bare Mo(110) surface, trimethoxy(propyl)silane adsorbed, simulation cell cross-section 1.12 nm² by optB88-vdW//r²SCAN+rVV10 (remark: not checked against measurements; the adsorbed molecule has a nearly broken bond) => molecular adsorption energy (negative if bound) -1.78 eV
reaction VCl3(NCO)(g) + e⁻ → VCl2(NCO)⁺(g) + Cl(g) + 2e⁻ by r²SCAN-D4//ωB97X-D3(BJ) (remark: not checked against measurements) => thermochemical threshold energy at 0 K 12.08 eV